First-principles data

Compound; System; Theory; Remark; Mean internuclear distance r of the bonds taking part in the stretch [angstrom]; Bond-parallel Cartesian force constant k∥ between the two bonded atoms [eV/Å²]; Proportion of the band due to the named motion [%]
clean α-quartz SiO2(0001), its surface capped by siloxane (Si-O-Si) bridges; "band of the antisymmetric N-C stretch of CH3 bonded to N (mixed with the rock of CH3 bonded to N; one mode per cell) at the reacting site after the step SiMe3(NMe2) → SiMe3* + NMe2*, A_cell = 1.4 nm²"; r2SCAN+rVV10; the product may have lower forms; 1.456; 19.9; 58